Simulation summary

Within HISS, Hf on Si's site near the interface of SiO2 on the polar faces of 4H-SiC (2.5 Å into the amorphous SiO2 from interface 2, the C face, (000-1), of 4H-SiC against SiO2, at a site bonded to 1 C + 3 O) (remark: one site in one model; includes a wider rearrangement of the stack; its rebonding leaves an atom further out short of a bond; the same calculation in HSE06 missed its lab check) is found to have a transition level above valence band of 4H-SiC (+2/+1) of 0.02 eV, a transition level above valence band of 4H-SiC (+1/-1) of 1.80 eV and a transition level above valence band of 4H-SiC (-1/-2) of 3.05 eV.